Computed values

r²SCAN run on rhombohedral NaLuTe2 (R-3m) finished: hole mass (harmonic mean over directions) = 0.327 m_e